First-principles data

1. Zn2Na3O4 (Pnnm, no. 58): r2SCAN zinc 3d occupation number per atom 9.9, E_F-referenced center of mass of the occupied Zn 3d partial DOS -4.78 eV, oxygen 2p occupation number per atom 5.3, E_F-referenced center of mass of the occupied O 2p partial DOS -1.76 eV
2. C18H26N4NiO4 (P-1, no. 2): r2SCAN+rVV10 carbon 2p occupation number per atom 2.8, mean energy of the filled carbon 2p states measured from the valence band edge -5.86 eV, oxygen 2p occupation number per atom 4.7, mean energy of the filled oxygen 2p states measured from the valence band edge -4.11 eV
3. FeLaSi (P4/nmm, no. 129): r2SCAN lanthanum 5d occupation number per atom 2.4, E_F-referenced center of mass of the occupied La 5d partial DOS -2.11 eV, lanthanum 4f occupation number per atom 0.2, E_F-referenced center of mass of the occupied La 4f partial DOS -1.69 eV, iron 3d occupation number per atom 6.8, E_F-referenced center of mass of the occupied Fe 3d partial DOS -2.51 eV
4. C10H12CoN2O6S (C2/c, no. 15): r2SCAN+rVV10 nitrogen 2p occupation number per atom 3.4, mean energy of the filled nitrogen 2p states measured from the valence band edge -5.20 eV, hydrogen 1s occupation number per atom 0.6, mean energy of the filled hydrogen 1s states measured from the valence band edge -7.03 eV, cobalt 3d occupation number per atom 7.2, mean energy of the filled cobalt 3d states measured from the valence band edge -1.73 eV
5. Ca5Ge2P6 (Pbam, no. 55): r2SCAN germanium 4s occupation number per atom 1.3, mean energy of the filled germanium 4s states measured from the valence band edge -9.87 eV, germanium 4p occupation number per atom 2.5, phosphorus 3p occupation number per atom 4.4, mean energy of the filled phosphorus 3p states measured from the valence band edge -2.29 eV
6. C14H14FeO7 (P2_1, no. 4): r2SCAN+rVV10 oxygen 2p occupation number per atom 4.4, mean energy of the filled oxygen 2p states measured from the valence band edge -4.56 eV
7. Y6SbAs2S3 (C2/m): r2SCAN yttrium 4d occupation number per atom 2.1, antimony 5s occupation number per atom 1.4, E_F-referenced center of mass of the occupied Sb 5s partial DOS -9.95 eV, antimony 5p occupation number per atom 3.9, E_F-referenced center of mass of the occupied Sb 5p partial DOS -2.91 eV, arsenic 4s occupation number per atom 1.5
8. ordered Zr0.25Ti0.75Fe (P4/mmm, no. 123): r2SCAN zirconium 4d occupation number per atom 3.3, E_F-referenced center of mass of the occupied Zr 4d partial DOS -2.29 eV, titanium 3d occupation number per atom 2.9, E_F-referenced center of mass of the occupied Ti 3d partial DOS -1.80 eV, iron 3d occupation number per atom 6.9, E_F-referenced center of mass of the occupied Fe 3d partial DOS -2.01 eV
9. Ba6Lu2W3O18 (R-3m): r2SCAN tungsten 5d occupation number per atom 3.1, mean energy of the filled tungsten 5d states measured from the valence band edge -4.05 eV, oxygen 2p occupation number per atom 5.0, mean energy of the filled oxygen 2p states measured from the valence band edge -2.08 eV
10. AmK3F8 (I4/mmm, no. 139): r2SCAN potassium 3p occupation number per atom 6.0, mean energy of the filled potassium 3p states measured from the valence band edge -9.71 eV, americium 6d occupation number per atom 1.1, mean energy of the filled americium 6d states measured from the valence band edge -3.11 eV, americium 5f occupation number per atom 5.5, mean energy of the filled americium 5f states measured from the valence band edge -1.74 eV
11. Ti4ScSe8 (C2, no. 5): r2SCAN scandium 3d occupation number per atom 1.7, titanium 3d occupation number per atom 2.7, E_F-referenced center of mass of the occupied Ti 3d partial DOS -2.70 eV, selenium 4p occupation number per atom 4.6, E_F-referenced center of mass of the occupied Se 4p partial DOS -3.38 eV
12. Pd8YCa3 (R3m, no. 160): r2SCAN yttrium 4d occupation number per atom 1.9, E_F-referenced center of mass of the occupied Y 4d partial DOS -2.74 eV, palladium 4d occupation number per atom 9.5, E_F-referenced center of mass of the occupied Pd 4d partial DOS -2.89 eV
13. Ti4Y3CaO12 (P1, no. 1): r2SCAN+U yttrium 4d occupation number per atom 1.2, mean energy of the filled yttrium 4d states measured from the valence band edge -5.49 eV, titanium 3d occupation number per atom 2.1, mean energy of the filled titanium 3d states measured from the valence band edge -4.18 eV, oxygen 2p occupation number per atom 5.0, mean energy of the filled oxygen 2p states measured from the valence band edge -4.94 eV
14. Sn3Tl5Br12 (P-62m, no. 189): r2SCAN+rVV10 bromine 4p occupation number per atom 5.3, E_F-referenced center of mass of the occupied Br 4p partial DOS -2.38 eV
15. FeZnGeO4 (P4_122, no. 91): r2SCAN+U zinc 3d occupation number per atom 9.9, mean energy of the filled zinc 3d states measured from the valence band edge -6.04 eV, iron 3d occupation number per atom 6.2, mean energy of the filled iron 3d states measured from the valence band edge -3.20 eV, germanium 4s occupation number per atom 0.6, mean energy of the filled germanium 4s states measured from the valence band edge -9.36 eV
16. Ir5Ga (Cmmm): r2SCAN iridium 5d occupation number per atom 7.9, E_F-referenced center of mass of the occupied Ir 5d partial DOS -3.65 eV, gallium 4s occupation number per atom 1.1, E_F-referenced center of mass of the occupied Ga 4s partial DOS -8.09 eV, gallium 4p occupation number per atom 2.3, E_F-referenced center of mass of the occupied Ga 4p partial DOS -4.98 eV